Relaxed structures from a DFT study of these cases:
- Mg on Ga's site with added H near the interface of Si3N4 on the polar faces of GaN
- Mg on Ga's site near the interface of Si3N4 on the polar faces of GaN

They can include metastable forms and reference structures, such as a clean host or a free molecule. Learned potentials proposed many of the starting structures, and made any amorphous part.

A periodic cell (Ga74H22MgN146Si50), relaxed in r2SCAN:
293
Lattice="11.4786 0 0 -0.4415 11.4701 0 -0.2932 -0.2245 23.9293" pbc="T T T"
H 7.213 10.309 0.017
N 10.155 1.233 0.438
N 0.029 6.628 0.54
N 9.18 4.404 0.683
N 1.681 0.432 0.843
N 6.987 1.967 0.792
N 3.835 2.714 0.838
N 0.759 3.566 0.833
N 6.127 4.98 0.763
N 2.162 8.857 0.826
N 10.532 9.635 0.775
N 4.298 11.092 0.78
N 3.055 5.774 0.857
N 8.296 7.354 0.917
N 5.258 8.077 0.885
N 7.406 10.406 1.003
Ga 8.731 2.5 1.248
Ga 10.127 7.837 1.334
Ga 9.222 10.974 1.302
Ga 6.522 0.277 1.447
Ga 3.37 0.902 1.449
Ga 0.396 1.681 1.351
Ga 5.687 3.172 1.407
Ga 10.946 4.873 1.415
Ga 4.748 6.261 1.41
Ga 1.782 7.026 1.355
Ga 0.834 10.181 1.379
Ga 2.579 4.085 1.462
Ga 7.841 5.559 1.455
Ga 6.992 8.615 1.548
Ga 3.914 9.338 1.485
N 0.347 1.746 3.325
N 8.787 2.507 3.264
N 10.961 4.83 3.334
N 1.689 7.084 3.338
N 10.098 7.841 3.295
N 9.207 10.942 3.281
N 6.522 0.2 3.398
N 3.47 0.949 3.4
N 5.648 3.261 3.367
N 2.564 4.002 3.405
N 7.868 5.548 3.373
N 4.81 6.317 3.38
N 3.907 9.364 3.404
N 0.805 10.121 3.36
N 6.995 8.613 3.451
Ga 10.505 9.642 3.948
Ga 1.674 0.46 3.962
Ga 10.083 1.24 3.982
Ga 7.006 1.997 3.96
Ga 3.896 2.736 4.025
Ga 0.796 3.51 3.995
Ga 9.204 4.268 3.979
Ga 6.097 5.03 4.018
Ga 3.021 5.805 3.98
Ga -0.057 6.6 4.004
Ga 8.342 7.333 4.006
Ga 2.122 8.852 3.997
Ga 7.444 10.428 3.998
Ga 5.227 8.082 4.052
Ga 4.336 11.158 4.055
N 1.677 0.462 5.941
N 10.087 1.233 5.94
N 7 1.987 5.93
N 9.209 4.278 5.929
N 3.019 5.804 5.946
N -0.064 6.576 5.944
N 8.329 7.341 5.94
N 10.483 9.638 5.911
N 7.435 10.416 5.943
N 3.896 2.744 5.977
N 0.805 3.508 5.951
N 6.109 5.032 5.959
N 5.223 8.094 5.988
N 2.126 8.866 5.95
N 4.327 11.158 6.003
Ga 0.761 10.135 6.469
Ga 6.551 0.208 6.602
Ga 3.437 0.974 6.616
Ga 0.367 1.732 6.619
Ga 8.757 2.497 6.586
Ga 5.671 3.245 6.592
Ga 2.57 4.024 6.599
Ga 10.974 4.788 6.588
Ga 7.878 5.556 6.565
Ga 4.782 6.298 6.601
Ga 1.704 7.078 6.587
Ga 10.089 7.853 6.602
Ga 7.005 8.627 6.574
Ga 3.894 9.362 6.607
Ga 9.187 10.928 6.617
H 1.962 10.51 8.179
N 8.747 2.521 8.536
N 5.665 3.244 8.543
N 10.991 4.781 8.539
N 7.874 5.575 8.5
N 4.79 6.293 8.548
N 1.718 7.059 8.534
N 10.122 7.856 8.511
N 7.01 8.636 8.517
N 1.038 10.209 8.5
N 9.187 10.965 8.535
N 6.534 0.199 8.563
N 3.434 0.97 8.587
N 0.372 1.746 8.599
N 2.577 4.011 8.56
N 3.896 9.35 8.558
Ga 9.199 4.313 9.128
Ga -0.073 6.594 9.136
Ga 8.367 7.367 9.113
Ga 5.263 8.084 9.144
Ga 10.057 1.233 9.194
Ga 6.992 1.984 9.187
Ga 3.909 2.759 9.221
Ga 0.824 3.532 9.248
Ga 6.135 5.024 9.159
Ga 3.024 5.782 9.204
Ga 7.468 10.415 9.18
Ga 4.327 11.144 9.195
Ga 2.196 8.748 9.291
Mg 10.584 9.697 9.29
Ga 1.69 0.57 9.372
N 8.364 7.393 11.036
N 10.065 1.257 11.139
N 9.201 4.35 11.054
N 6.15 4.994 11.11
N 3.012 5.806 11.149
N -0.053 6.647 11.062
N 5.255 8.056 11.081
N 4.282 11.099 11.127
N 6.995 1.968 11.156
N 3.903 2.764 11.176
N 0.83 3.538 11.246
N 2.152 8.833 11.213
N 7.446 10.405 11.158
N 1.722 0.452 11.31
N 10.589 9.777 11.418
Ga 6.494 0.159 11.72
Ga 8.775 2.573 11.701
Ga 10.959 4.883 11.658
Ga 7.882 5.64 11.715
Ga 4.806 6.258 11.709
Ga 10.109 7.934 11.748
Ga 7.015 8.598 11.704
Ga 5.677 3.228 11.779
Ga 1.676 7.042 11.839
Ga 3.948 9.289 11.774
Ga 3.508 0.976 11.886
Ga 0.334 1.734 11.881
Ga 2.607 4.056 11.931
Ga 9.155 11.001 11.883
Ga 0.92 10.11 12.062
H 0.19 1.535 13.413
H 3.779 1.133 13.465
N 6.108 -0.004 13.551
N 8.944 2.95 13.556
N 10.797 5.196 13.592
N 8.08 5.773 13.636
N 5.015 6.102 13.605
N 10.001 7.805 13.646
N 6.991 8.28 13.596
N 2.954 4.274 13.804
N 1.407 7.123 13.756
N 4.068 8.679 13.755
N 9.025 0 13.948
N 5.583 3.137 13.867
H -0.013 4.527 14.005
N 1.592 9.816 13.982
H 6.555 3.385 14.091
Si 9.15 4.571 14.086
H 4.271 9.614 14.144
Si 8.406 7.415 14.156
Si 5.505 7.607 14.199
Si -0.216 6.83 14.277
Si 4.561 4.648 14.359
H 0.45 2.656 14.462
Si 2.393 8.331 14.496
H 9.325 10.968 14.489
Si 5.599 1.327 14.578
Si 6.962 11.173 14.626
Si 8.835 1.713 14.717
N 0.555 3.396 15.162
N 7.253 1.374 15.287
Si 2.178 3.902 15.273
Si 0.903 10.593 15.267
N 1.523 0.802 15.51
N 10.676 10.637 15.685
N 9.206 4.326 15.753
N 4.657 0.45 15.908
N 10.098 1.833 15.915
N 3.372 2.733 15.851
N 5.699 7.642 15.911
N 8.471 7.853 15.864
N 6.591 10.168 15.932
N -0.382 6.782 16.026
N 4.714 4.827 16.091
Si 10.615 3.457 16.179
N 2.81 8.034 16.182
Si -0.102 0.799 16.285
Si 3.023 1.171 16.283
H 9.046 5.115 16.365
N 1.957 5.25 16.404
Si 7.043 8.583 16.447
Si 9.808 7.579 16.904
Si 4.382 7.921 16.909
N 1.295 10.025 16.91
Si 5.274 10.858 16.923
Si 4.543 3.335 16.984
H 6.425 2.052 17.066
Si 3.453 5.388 17.207
Si 0.505 5.745 17.161
Si -0.36 10.193 17.307
N 4.254 9.57 17.539
N 11.076 4.203 17.621
Si 2.517 9.161 17.612
N 5.699 2.353 17.723
H 6.813 6.039 17.841
N 2.595 1.346 17.931
N 10.307 8.909 17.948
N -0.143 0.311 18.009
N 9.399 6.429 18.095
N 4.072 6.69 18.108
N 6.859 0.114 18.177
N 3.501 3.995 18.202
N 7.089 8.76 18.159
H 2.048 0.605 18.343
H 8.746 2.131 18.648
N 0.609 6.74 18.598
Si 7.928 5.984 18.799
Si 2.673 2.725 18.938
Si 7.375 10.353 18.886
N 9.642 2.198 19.125
Si 10.062 3.879 19.057
Si 5.918 1.267 19.154
N 8.356 4.419 19.34
N 2.112 8.842 19.345
Si 10.363 0.678 19.423
Si 10.569 6.505 19.379
N 8.981 10.664 19.509
Si 6.505 8.119 19.725
Si 10.113 9.289 19.651
Si 4.281 6.269 19.831
Si 1.609 7.261 19.95
N 4.979 -0.072 19.955
N 1.297 3.021 19.965
N 3.811 2.295 20.126
N 10.929 4.97 20.082
N 5.431 4.894 20.172
N 2.569 5.852 20.278
N 7.5 6.854 20.253
N 9.903 7.764 20.325
N 4.897 7.917 20.28
N 6.641 9.748 20.322
N 6.401 2.466 20.373
Si 7.116 4.03 20.439
N 2.143 0.313 20.511
Si 1.126 4.646 20.614
N -0.026 9.882 20.605
Si 1.72 10.057 20.589
Si 3.777 0.735 20.798
Si 4.896 3.361 20.758
Si 4.783 9.731 20.807
N 10.989 0.931 21.138
Si 1.131 1.592 21.055
H -0.385 10.697 21.119
Si 8.696 7.367 21.474
H 0.168 8.228 21.528
N 0.708 7.363 21.569
N 3.139 9.871 21.682
Si 7.263 10.091 21.92
N 8.362 0.283 22.144
N 7.362 4.297 22.177
N 0.776 4.825 22.323
N 8.208 8.743 22.324
N 4.515 3.634 22.415
N 9.546 6.022 22.365
N 5.531 10.144 22.409
H 7.561 0.823 22.493
N 4.078 0.936 22.475
Si 9.802 1.257 22.497
N 1.674 2.295 22.539
N 10.12 3.032 22.518
H 5.495 6.118 22.564
Si -0.163 6.232 22.649
Si 8.968 4.393 22.837
Si 5.785 4.72 22.943
Si 3.427 2.403 23.046
Si 0.379 3.348 23.041
Si 4.051 10.825 22.96
H 1.927 8.633 23.734
H 10.169 9.395 23.682
H 7.946 7.281 23.836
H 5.001 7.905 23.795

A periodic cell (Ga74H22MgN146Si50), relaxed in r2SCAN:
293
Lattice="11.4786 0 0 -0.4415 11.4701 0 -0.2932 -0.2245 23.9293" pbc="T T T"
H 7.237 10.316 0.017
N 10.158 1.231 0.443
N 0.03 6.628 0.545
N 9.181 4.403 0.682
N 1.68 0.428 0.843
N 6.988 1.967 0.788
N 3.834 2.712 0.839
N 0.759 3.563 0.835
N 6.127 4.981 0.76
N 2.16 8.858 0.834
N 10.535 9.635 0.784
N 4.296 11.09 0.783
N 3.052 5.776 0.861
N 8.3 7.354 0.919
N 5.254 8.079 0.885
N 7.412 10.407 1.006
Ga 8.733 2.499 1.245
Ga 10.13 7.839 1.344
Ga 9.228 10.972 1.314
Ga 6.523 0.277 1.442
Ga 0.4 1.677 1.359
Ga 5.688 3.171 1.404
Ga 10.947 4.872 1.415
Ga 4.747 6.261 1.408
Ga 1.781 7.03 1.365
Ga 0.834 10.182 1.394
Ga 3.365 0.901 1.456
Ga 2.579 4.086 1.462
Ga 7.841 5.559 1.452
Ga 6.991 8.615 1.541
Ga 3.91 9.338 1.493
N 0.354 1.739 3.338
N 8.79 2.506 3.26
N 10.964 4.829 3.333
N 10.1 7.845 3.307
N 9.213 10.938 3.294
N 6.522 0.201 3.392
N 3.461 0.947 3.409
N 5.648 3.259 3.363
N 2.565 4.004 3.404
N 7.869 5.545 3.369
N 4.81 6.316 3.377
N 1.692 7.093 3.351
N 6.992 8.612 3.444
N 3.9 9.364 3.414
N 0.805 10.121 3.373
Ga 1.672 0.448 3.997
Ga 10.085 1.241 3.983
Ga 7.008 1.998 3.955
Ga 3.896 2.736 4.024
Ga 0.799 3.509 3.996
Ga 9.206 4.268 3.976
Ga 6.096 5.029 4.013
Ga 3.022 5.807 3.98
Ga -0.054 6.598 4.006
Ga 8.338 7.332 4
Ga 5.225 8.081 4.05
Ga 2.114 8.862 4.029
Ga 10.516 9.644 3.979
Ga 7.442 10.426 3.991
Ga 4.337 11.159 4.051
N 10.089 1.236 5.938
N 7.004 1.99 5.925
N 9.213 4.279 5.926
N 3.02 5.805 5.945
N -0.06 6.572 5.944
N 8.322 7.337 5.931
N 7.429 10.413 5.934
N 1.676 0.44 5.988
N 3.896 2.742 5.973
N 0.809 3.505 5.951
N 6.106 5.031 5.952
N 5.221 8.094 5.983
N 2.117 8.882 5.994
N 10.501 9.64 5.951
N 4.333 11.162 5.993
Ga 6.551 0.214 6.592
Ga 3.445 0.968 6.619
Ga 0.367 1.733 6.625
Ga 8.76 2.499 6.586
Ga 5.67 3.245 6.587
Ga 2.574 4.023 6.598
Ga 10.978 4.786 6.589
Ga 7.876 5.55 6.556
Ga 4.782 6.3 6.598
Ga 1.706 7.077 6.592
Ga 10.083 7.84 6.588
Ga 7.002 8.626 6.567
Ga 3.901 9.374 6.605
Ga 0.769 10.134 6.603
Ga 9.177 10.934 6.6
N 8.756 2.523 8.535
N 5.671 3.246 8.538
N 11.002 4.778 8.54
N 7.862 5.549 8.491
N 4.792 6.292 8.546
N 1.727 7.082 8.535
N 10.081 7.788 8.491
N 7.015 8.632 8.512
N 3.95 9.36 8.543
N 9.11 11.003 8.51
N 6.517 0.218 8.552
N 3.473 0.997 8.571
N 0.388 1.732 8.599
N 2.581 4.018 8.558
N 0.961 10.182 8.653
Ga 9.208 4.312 9.126
Ga -0.06 6.597 9.134
Ga 8.332 7.321 9.107
Ga 5.273 8.077 9.142
Ga 10.07 1.234 9.191
Ga 6.999 1.991 9.184
Ga 3.917 2.772 9.22
Ga 0.833 3.521 9.245
Ga 6.128 5.016 9.158
Ga 3.022 5.792 9.202
Ga 2.26 8.798 9.232
Ga 7.41 10.431 9.172
Ga 4.32 11.155 9.183
Ga 1.761 0.547 9.303
Mg 10.243 9.6 9.296
H 0.51 9.998 9.555
N 8.364 7.391 11.031
N 10.07 1.254 11.136
N 9.206 4.351 11.051
N 6.152 4.994 11.109
N 3.015 5.807 11.146
N -0.049 6.645 11.059
N 5.259 8.053 11.079
N 4.286 11.102 11.118
N 7 1.969 11.154
N 3.908 2.768 11.175
N 0.836 3.535 11.242
N 2.163 8.84 11.184
N 7.445 10.404 11.152
N 1.736 0.446 11.275
N 10.58 9.769 11.393
Ga 6.492 0.162 11.717
Ga 8.782 2.573 11.696
Ga 10.967 4.878 11.653
Ga 7.884 5.635 11.716
Ga 4.808 6.258 11.708
Ga 7.016 8.597 11.703
Ga 5.681 3.227 11.78
Ga 1.683 7.055 11.82
Ga 10.114 7.919 11.753
Ga 3.95 9.291 11.765
Ga 3.508 0.977 11.875
Ga 0.353 1.72 11.857
Ga 2.61 4.059 11.928
Ga 9.15 11.009 11.89
Ga 0.931 10.112 12.049
H 0.212 1.52 13.393
N 6.11 -0.009 13.547
H 3.79 1.133 13.456
N 8.95 2.949 13.552
N 10.802 5.195 13.588
N 8.085 5.772 13.634
N 5.018 6.102 13.604
N 10.004 7.806 13.646
N 6.994 8.28 13.594
N 1.41 7.127 13.744
N 4.071 8.68 13.749
N 2.957 4.273 13.802
N 9.028 -0.004 13.943
N 5.586 3.136 13.866
H -0.008 4.526 14.002
N 1.59 9.817 13.972
H 6.557 3.383 14.093
Si 9.156 4.57 14.082
H 4.274 9.616 14.136
Si 8.408 7.413 14.155
Si 5.507 7.608 14.197
Si -0.209 6.828 14.274
Si 4.563 4.647 14.357
H 0.453 2.652 14.456
Si 2.395 8.331 14.488
H 9.327 10.966 14.487
Si 5.596 1.323 14.572
Si 6.963 11.171 14.623
Si 8.836 1.713 14.714
N 0.557 3.392 15.156
N 7.254 1.371 15.281
Si 2.18 3.899 15.269
Si 0.902 10.592 15.261
N 1.523 0.799 15.508
N 9.21 4.324 15.75
N 10.676 10.635 15.682
N 3.373 2.73 15.848
N 4.658 0.447 15.904
N 10.099 1.83 15.912
N 5.7 7.642 15.909
N 8.473 7.851 15.863
N 6.593 10.167 15.93
N -0.379 6.78 16.023
N 4.715 4.825 16.089
Si 10.618 3.453 16.176
N 2.811 8.033 16.175
Si -0.101 0.797 16.284
Si 3.024 1.168 16.281
H 9.05 5.113 16.362
N 1.958 5.247 16.401
Si 7.044 8.581 16.446
Si 9.811 7.576 16.902
Si 4.383 7.919 16.905
N 1.295 10.021 16.903
Si 5.275 10.856 16.921
Si 4.543 3.333 16.982
H 6.425 2.049 17.064
Si 3.453 5.385 17.205
Si 0.506 5.743 17.159
Si -0.359 10.19 17.303
N 4.254 9.568 17.535
N 11.078 4.2 17.618
Si 2.517 9.158 17.608
N 5.699 2.35 17.721
H 6.815 6.037 17.839
N 2.596 1.343 17.929
N 10.309 8.907 17.945
N -0.142 0.308 18.007
N 9.402 6.426 18.093
N 4.071 6.689 18.105
N 6.858 0.111 18.176
N 3.501 3.992 18.199
N 7.09 8.759 18.158
H 2.05 0.602 18.341
H 8.748 2.128 18.647
N 0.61 6.737 18.595
Si 7.93 5.982 18.797
Si 2.674 2.722 18.937
Si 7.375 10.351 18.885
N 9.644 2.195 19.123
Si 10.064 3.876 19.054
Si 5.917 1.265 19.153
N 8.357 4.416 19.337
N 2.112 8.84 19.342
Si 10.364 0.675 19.422
Si 10.57 6.502 19.377
N 8.982 10.662 19.508
Si 10.114 9.287 19.648
Si 6.505 8.116 19.723
Si 4.281 6.267 19.829
Si 1.61 7.259 19.948
N 4.979 -0.075 19.955
N 1.3 3.018 19.966
N 3.814 2.291 20.123
N 10.93 4.967 20.08
N 5.431 4.892 20.17
N 2.57 5.85 20.277
N 7.502 6.852 20.25
N 9.903 7.761 20.323
N 4.898 7.914 20.278
N 6.642 9.746 20.322
N 6.402 2.464 20.372
Si 7.117 4.028 20.437
N 2.144 0.31 20.51
Si 1.127 4.644 20.615
N -0.025 9.88 20.603
Si 1.72 10.055 20.587
Si 3.778 0.732 20.797
Si 4.897 3.358 20.757
Si 4.783 9.728 20.807
N 10.99 0.928 21.137
Si 1.131 1.589 21.055
H -0.385 10.694 21.118
Si 8.697 7.364 21.473
H 0.168 8.225 21.527
N 0.708 7.361 21.568
N 3.139 9.868 21.681
Si 7.262 10.087 21.92
N 8.364 0.279 22.147
N 7.363 4.296 22.175
N 0.775 4.822 22.325
N 8.208 8.739 22.323
N 4.516 3.631 22.414
N 9.548 6.019 22.364
N 5.531 10.141 22.409
H 7.563 0.82 22.496
N 4.078 0.933 22.475
Si 9.803 1.253 22.5
N 1.674 2.293 22.539
N 10.12 3.028 22.519
H 5.494 6.117 22.561
Si -0.161 6.231 22.652
Si 8.969 4.39 22.836
Si 5.785 4.719 22.94
Si 3.427 2.399 23.047
Si 0.38 3.345 23.043
Si 4.05 10.821 22.962
H 1.922 8.637 23.741
H 10.177 9.397 23.692
H 7.957 7.282 23.837
H 4.992 7.911 23.795

A periodic cell (Ga74H22MgN146Si50), relaxed in r2SCAN:
293
Lattice="11.4786 0 0 -0.4415 11.4701 0 -0.2932 -0.2245 23.9293" pbc="T T T"
H 7.248 10.304 0.017
N 10.164 1.231 0.438
N 0.036 6.628 0.539
N 9.187 4.402 0.682
N 1.692 0.433 0.839
N 6.997 1.966 0.789
N 3.843 2.715 0.833
N 0.766 3.567 0.831
N 6.136 4.98 0.76
N 3.066 5.774 0.85
N 2.174 8.856 0.819
N 10.544 9.635 0.773
N 4.309 11.093 0.776
N 8.308 7.354 0.92
N 5.272 8.076 0.88
N 7.423 10.405 1.005
Ga 8.741 2.499 1.248
Ga 0.405 1.681 1.347
Ga 1.791 7.025 1.347
Ga 10.139 7.839 1.338
Ga 9.237 10.972 1.309
Ga 6.535 0.275 1.443
Ga 3.382 0.903 1.443
Ga 5.697 3.171 1.403
Ga 10.953 4.873 1.414
Ga 4.758 6.261 1.407
Ga 0.847 10.181 1.374
Ga 2.588 4.087 1.457
Ga 7.85 5.559 1.455
Ga 7.004 8.614 1.549
Ga 3.928 9.337 1.476
N 0.358 1.747 3.321
N 8.801 2.504 3.264
N 10.97 4.831 3.332
N 1.699 7.082 3.33
N 10.111 7.846 3.299
N 9.227 10.938 3.288
N 6.541 0.198 3.395
N 3.489 0.953 3.39
N 5.662 3.262 3.362
N 2.575 4.003 3.399
N 7.88 5.549 3.373
N 4.82 6.319 3.377
N 3.924 9.365 3.394
N 0.825 10.123 3.353
N 7.008 8.614 3.452
Ga 1.693 0.467 3.949
Ga 10.098 1.237 3.985
Ga 7.019 1.997 3.956
Ga 3.91 2.739 4.019
Ga 0.807 3.512 3.99
Ga 9.215 4.267 3.978
Ga 6.108 5.032 4.014
Ga 3.03 5.806 3.975
Ga -0.047 6.6 4.002
Ga 8.355 7.335 4.008
Ga 2.141 8.85 3.981
Ga 10.533 9.644 3.963
Ga 7.463 10.427 4
Ga 4.353 11.158 4.045
Ga 5.239 8.084 4.051
N 1.709 0.483 5.919
N 10.103 1.224 5.945
N 7.014 1.988 5.927
N 0.816 3.511 5.946
N 9.218 4.274 5.929
N 3.027 5.806 5.941
N -0.058 6.576 5.942
N 8.344 7.345 5.942
N 2.163 8.853 5.93
N 10.549 9.646 5.926
N 7.462 10.413 5.948
N 3.912 2.752 5.969
N 6.118 5.037 5.955
N 5.235 8.098 5.987
N 4.349 11.161 5.991
Ga 0.87 10.154 6.465
Ga 6.57 0.208 6.594
Ga 3.462 0.978 6.609
Ga 0.385 1.734 6.613
Ga 8.772 2.49 6.586
Ga 5.683 3.249 6.587
Ga 2.581 4.026 6.594
Ga 10.983 4.788 6.586
Ga 7.888 5.556 6.559
Ga 4.787 6.303 6.595
Ga 1.709 7.078 6.579
Ga 10.107 7.866 6.603
Ga 7.014 8.625 6.575
Ga 3.907 9.372 6.603
Ga 9.221 10.912 6.618
H -0.108 10.527 8.342
N 8.761 2.499 8.538
N 5.672 3.245 8.538
N 10.993 4.766 8.538
N 7.861 5.548 8.495
N 4.778 6.3 8.543
N 1.693 7.094 8.526
N 10.078 7.804 8.51
N 6.987 8.632 8.521
N 3.849 9.369 8.548
N 0.871 10.255 8.486
N 6.541 0.197 8.556
N 3.474 0.997 8.567
N 0.396 1.725 8.593
N 2.577 4.029 8.555
N 9.213 10.929 8.551
Ga 9.2 4.298 9.125
Ga -0.084 6.58 9.133
Ga 8.323 7.329 9.11
Ga 5.223 8.095 9.138
Ga 10.08 1.214 9.2
Ga 6.996 1.982 9.184
Ga 3.912 2.776 9.216
Ga 0.832 3.515 9.239
Ga 6.12 5.023 9.155
Ga 3.004 5.811 9.197
Ga 2.108 8.838 9.228
Ga 7.456 10.414 9.178
Ga 4.321 11.15 9.175
Ga 1.762 0.526 9.307
Mg 10.357 9.531 9.502
N 8.352 7.39 11.039
N 10.063 1.245 11.145
N 9.194 4.346 11.052
N 6.137 4.996 11.106
N 2.996 5.816 11.143
N -0.07 6.646 11.063
N 5.238 8.059 11.075
N 4.277 11.102 11.111
N 6.991 1.966 11.154
N 3.897 2.771 11.171
N 0.827 3.534 11.237
N 2.119 8.855 11.173
N 7.443 10.402 11.16
N 1.729 0.441 11.272
N 10.551 9.763 11.521
Ga 6.483 0.157 11.713
Ga 8.774 2.567 11.697
Ga 10.956 4.872 11.653
Ga 7.87 5.631 11.715
Ga 4.792 6.261 11.703
Ga 6.999 8.596 11.704
Ga 3.92 9.292 11.746
Ga 5.672 3.227 11.776
Ga 1.662 7.06 11.82
Ga 10.091 7.899 11.803
Ga 3.501 0.978 11.87
Ga 0.347 1.719 11.855
Ga 2.599 4.062 11.924
Ga 9.131 11.013 11.938
Ga 0.91 10.12 12.062
H 0.22 1.519 13.393
N 6.102 -0.008 13.546
H 3.786 1.133 13.452
N 8.941 2.941 13.554
N 10.794 5.184 13.59
N 8.067 5.757 13.636
N 5.002 6.101 13.6
N 6.982 8.27 13.595
N 1.395 7.129 13.745
N 9.986 7.779 13.68
N 4.054 8.677 13.74
N 2.946 4.27 13.8
N 5.576 3.135 13.862
N 9.017 -0.005 13.958
H -0.019 4.51 14
N 1.588 9.819 13.979
H 6.547 3.384 14.089
Si 9.145 4.561 14.083
H 4.257 9.615 14.121
Si 8.386 7.394 14.168
Si 5.49 7.607 14.194
Si -0.217 6.813 14.287
Si 4.553 4.646 14.354
H 0.446 2.646 14.461
Si 2.384 8.331 14.49
H 9.316 10.964 14.505
Si 5.583 1.323 14.57
Si 6.949 11.172 14.628
Si 8.823 1.712 14.723
N 0.55 3.387 15.16
N 7.24 1.371 15.286
Si 2.173 3.896 15.269
Si 0.895 10.59 15.266
N 1.514 0.798 15.512
N 10.668 10.634 15.684
N 3.367 2.727 15.846
N 9.202 4.32 15.752
N 4.648 0.444 15.904
N 10.089 1.828 15.918
N 5.686 7.641 15.906
N 8.456 7.836 15.873
N 6.583 10.163 15.93
N -0.385 6.771 16.032
N 4.708 4.823 16.086
Si 10.611 3.451 16.18
N 2.8 8.031 16.177
Si -0.109 0.795 16.287
Si 3.017 1.166 16.282
H 9.038 5.108 16.364
N 1.952 5.243 16.402
Si 7.031 8.576 16.448
Si 9.802 7.57 16.906
Si 4.371 7.917 16.905
N 1.286 10.02 16.907
Si 5.265 10.854 16.921
Si 4.538 3.33 16.979
H 6.418 2.045 17.059
Si 3.449 5.383 17.203
Si 0.502 5.737 17.165
Si -0.368 10.187 17.305
N 4.245 9.566 17.536
N 11.072 4.196 17.621
Si 2.508 9.157 17.61
N 5.694 2.348 17.718
H 6.811 6.035 17.842
N 2.591 1.341 17.93
N 10.3 8.903 17.946
N -0.148 0.306 18.009
N 9.397 6.422 18.098
N 4.065 6.686 18.105
N 6.854 0.109 18.174
N 3.498 3.99 18.198
N 7.081 8.756 18.158
H 2.044 0.601 18.342
N 0.607 6.734 18.599
H 8.741 2.127 18.653
Si 7.925 5.979 18.801
Si 2.67 2.721 18.936
Si 7.371 10.349 18.883
N 9.639 2.193 19.128
Si 10.06 3.873 19.058
Si 5.915 1.264 19.15
N 8.354 4.413 19.338
N 2.108 8.838 19.343
Si 10.36 0.673 19.424
Si 10.567 6.5 19.38
N 8.978 10.66 19.509
Si 10.11 9.285 19.65
Si 6.502 8.114 19.724
Si 4.278 6.266 19.828
Si 1.608 7.257 19.949
N 4.977 -0.075 19.952
N 1.296 3.017 19.963
N 3.809 2.293 20.123
N 10.927 4.964 20.082
N 5.431 4.891 20.166
N 2.568 5.848 20.277
N 7.499 6.851 20.253
N 9.902 7.76 20.325
N 4.894 7.913 20.277
N 6.639 9.744 20.32
N 6.399 2.462 20.369
Si 7.116 4.024 20.438
N 2.142 0.309 20.51
Si 1.125 4.643 20.613
N -0.028 9.879 20.603
Si 1.718 10.054 20.588
Si 3.776 0.732 20.795
Si 4.895 3.359 20.754
Si 4.781 9.727 20.805
N 10.989 0.926 21.137
Si 1.13 1.589 21.054
H -0.387 10.694 21.117
Si 8.694 7.364 21.474
H 0.167 8.225 21.526
N 0.708 7.361 21.567
N 3.139 9.869 21.68
Si 7.262 10.088 21.918
N 8.364 0.28 22.146
N 7.366 4.292 22.174
N 0.777 4.823 22.322
N 8.207 8.74 22.323
N 4.519 3.633 22.411
N 9.548 6.019 22.364
N 5.532 10.141 22.406
H 7.564 0.819 22.5
N 4.079 0.934 22.471
Si 9.804 1.253 22.498
N 1.677 2.294 22.536
N 10.123 3.028 22.517
H 5.501 6.116 22.559
Si -0.161 6.231 22.649
Si 8.971 4.389 22.836
Si 5.789 4.718 22.94
Si 3.431 2.402 23.042
Si 0.382 3.347 23.04
Si 4.055 10.824 22.957
H 1.939 8.631 23.726
H 10.178 9.395 23.681
H 7.959 7.282 23.838
H 5.019 7.903 23.79
